First-principles data

[HSE06 ΔSCF on r2SCAN geometries] hexagonal BN, substitutional Mg impurity at the B site adjacent to a N monovacancy, at the measured lattice, charge -2, atom: B with 2 N at 1.49 to 1.62 Å and 1 B at 1.86 Å, 1.2 Å from the defect (remark: such values missed their lab check, which had only other elements): core-level B 1s binding-energy shift (relative to the perfect crystal) = -3.78 eV